Calculations on N-vacancy defect near the interface between SiO2 and GaN(1-100) (0.5 Å from interface 1 on the GaN side, at a site with 3 Ga and 1 Si nearest neighbours) with HISS (remark: one site in one model; one charge is only metastable; the same calculation in HSE06 missed its lab check) yield a transition level above valence band of GaN (-1/-2) of 4.65 eV and a transition level above valence band of GaN (-2/-3) of 5.30 eV.

With r²SCAN+rVV10, we obtain for the reaction NH2* + H* → NH3(g) (recombinative desorption) at two neighbouring top atoms (In-NH2 and In-H) on H-precovered InN(0001), reaction site excepted (75% H coverage of the top-layer atoms, lateral cell area 1.30 nm²) (remark: the surface rearranged as it relaxed) a Bader charge of the reacting H atom at the transition state of -0.05 e and a Bader charge of the reacting N atom at the transition state of -1.17 e.

With DD-PBE0 on HSE06 geometries, we obtain for the fluorine–magnesium complex (F(O)–Mg(Ga)) in monoclinic Ga2O3 (charge +1, spin 1/2, on the O site with 3 Ga at a mean 1.91 Å and the Ga site with 6 O at a mean 2.00 Å, about C1 symmetry, nucleus: O with 2 Ga at 1.82 Å and 1 Mg at 1.96 Å, 2.84 Å from the atom with the most spin) an isotropic ¹⁷O hyperfine coupling a of -6.05 MHz, an axial ¹⁷O hyperfine coupling b (A∥ = a + 2b) of -5.26 MHz, a quadrupole coupling eQVzz/h of ¹⁷O of 5.57 MHz and a net spin on the atom (in its Voronoi cell) of 0.028 electrons.

Calculations on the phosphorus–vacancy complex (P(N)–V(Ga)) in GaN (charge -3, Cs symmetry, local vibrational mode: the 3rd highest of 3, in a phonon gap) with DFT-r2SCAN (remark: its lab check passed, but had no case like this) yield a harmonic wavenumber of 400 cm-1.

With r²SCAN+rVV10, we obtain for acetylacetone (enol) adsorbed on 4H-SiC(000-1), with one H on each top C atom (molecular adsorbate, areal density 1.02 nm⁻²) (remark: not checked against measurements) an adsorption energy (negative if bound) of -0.49 eV.

With HSE06 ΔSCF on r²SCAN+rVV10 geometries, we obtain for a Cl atom (bonded to Al, and to Zn of the surface; Cl-Al 2.38 Å, Cl-surface Zn 2.30 Å) of intact adsorbed AlCl3 on ZnO(0001) (wurtzite, hydroxylated, 5.6 bridging OH/nm²) (θ = 0.92 nm⁻²) (remark: not checked against measurements; the slab has an unscreened polarization field; partly dissociated, with a bond stretched by over 18%; at best metastable, as a reacted form is lower; a bond of the surface opens) a core-level Cl 2p3/2 binding-energy shift (relative to Cl bonded to Al in gaseous AlCl3) of -4.35 eV.

With PBEsol on r²SCAN+rVV10 geometries, we obtain for a free-standing (111) slab of polar orthorhombic (Pca21) HfO2 with 6 cation layers (c as the polar axis, 1×2 supercell of area 90 Å², positive and negative faces capped with 2 OH⁻ and 2 H⁺ respectively, 1 Hf replaced by Si in the cation layer nearest the positive face) (remark: not checked against measurements) a solution energy (taking up α-cristobalite and giving off monoclinic HfO2) of 0.406 eV per Si.

Calculations on the barium–niobium complex (Ba(Hf)–Nb(Hf)) in monoclinic HfO2 [P2_1/c, No. 14] (charge -2, spin 1/2, about C1 symmetry, nucleus: O with 3 Hf at 2.02 to 2.38 Å, 1 O at 2.32 Å and 1 Nb at 2.38 Å, 2.38 Å from the atom with the most spin) with DFT-HSE06 yield an isotropic ¹⁷O hyperfine coupling a of -0.69 MHz, an axial ¹⁷O hyperfine coupling b (A∥ = a + 2b) of -2.39 MHz, a quadrupole coupling eQVzz/h of ¹⁷O of 1.65 MHz, a field-gradient asymmetry η of 0.73, a net spin on the atom (in its Voronoi cell) of 0.023 electrons and a net p spin on the atom (in its PAW sphere) of 0.002 electrons.

With TASK, we obtain for O interstitial near the amorphous HfO2/amorphous InGa3Zn2O8 interface (depth 0.2 Å in a-InGa3Zn2O8 from interface 1, q = 0: 1 Hf, 1 O and 1 Zn neighbours, q = -2: 1 Hf, 1 In and 1 Zn neighbours) (remark: one site in one model; a metastable level in HSE06; not converged with the cell's size; the same calculation in HSE06 missed its lab check) a transition level above valence band of amorphous InGa3Zn2O8 (0/-1) of 1.14 eV.

With optB88-vdW//rev-vdW-DF2, we obtain for the surface reaction SiH3CH3* → SiH2CH3* + H* on CsCl-type RuSi (110), Ru/Si-terminated, carrying 14.4 Si per nm² beforehand (A = 0.97 nm²) (remark: not checked against measurements; the surface itself rearranges) a reaction energy (each species adsorbed separately) of -0.53 eV.

Calculations on the recoil ejection of HCl from the surface of rearranged amorphous SiO2 with free OH, then modified by adding 2.8 HCl per nm² (non-covalently held HCl, kicked as one body along the outward surface normal, Cl depth 1.35 Å from the topmost atom, 1.45 nm² cell, 0 K) with DFT-r2SCAN (remark: not checked against measurements; a learned potential made the glass) yield a frozen-atom removal energy (to take neutral HCl far away with every atom frozen) of 0.71 eV.

With RPBE, we obtain for W substituting for Ni at the coincidence interface of NiAl(110) with bcc Ta(110) (one solute atom per 0.70 nm², matched at 2:3 surface cells, rotated by 0°, Ta strained by 0.1% and 0.1%) (remark: not checked against measurements; an idealized interface, with no sites tried inside the Ta) a segregation energy from a substitutional site in bulk NiAl (negative if bound) (most stable site) of -0.75 eV.

With DFT-r2SCAN, we obtain for the nitrogen–silicon complex (N(O)–Si(Y)) in cubic Y2O3 [Ia-3, No. 206] (charge +2, C1 symmetry, local vibrational mode: the 2nd highest of 5) a share of the mode's kinetic energy (on the defect's Si) of 0.41, a share of the mode's kinetic energy (on an O 1.67 Å from the defect's Si) of 0.40, a share of the mode's kinetic energy (on an O 1.68 Å from the defect's Si) of 0.10, a share of the mode's kinetic energy (on the defect's N) of 0.04 and an angle of the motion from a ⟨110⟩ direction (for the defect's Si) of 20 degrees.

Calculations on a Ga atom (bonded to 4 N at 1.95 to 1.96 Å; 3.4 Å from the defect's centre; 4.2 Å into the Al0.25Ga0.75N from the interface at the Ga face (0001) of GaN) (the lower in binding energy of 2 such) at interstitial H (charge +1; 5.3 Å into the Al0.25Ga0.75N from the interface at the Ga face (0001) of GaN) in a stack of fully strained Al0.25Ga0.75N epilayer on GaN(0001) with r²SCAN ΔSCF on HSE06 geometries (remark: atoms' shifts narrowly missed their lab check; one small model of the interface; the alloy is an ordered stand-in; includes this model's interface dipole) yield a core-level Ga 2p binding-energy shift (relative to the mean line inside the GaN without the defect) of 0.42 eV.

With DFT-HSE06, we obtain for Ca on In's site in InAl3P4 [P-43m] (an ordered alloy, with the pure elements as reservoirs) (remark: a lower state may be missing; not checked against measurements) a formation energy with Fermi level in mid gap of 0.19 eV, a most stable charge with Fermi level in mid gap of -1 e, a formation energy with Fermi level at valence band top (charge +1) of 0.96 eV and a formation energy with Fermi level at valence band top (charge -1) of 1.39 eV.

Calculations on the band of the rock of CH3 bonded to N (the 3rd highest in wavenumber of 4 such; one mode per cell) at the reacting site after the step SiMe2(NMe2)2 → SiMe2(NMe2)* + NMe2* on pristine (0001) facet of alpha-Al2O3 (simulation cell of 1.4 nm²) with r²SCAN+rVV10 (remark: such values missed their lab check in r2SCAN+rVV10; other bonds also changed, which the equation doesn't show; the product may have lower forms) yield a harmonic wavenumber of 1195 cm-1 and a harmonic wavenumber with D in place of H of 981 cm-1.